DFT results

With r2SCAN, we obtain for brannerite-type ZnV2O6 (C2/m) a formation energy of -2.33 eV per atom. Calculations on a (010) slab of K4ZnSeS2 (#2) with r2SCAN yield a surface energy of 0.32 J/m².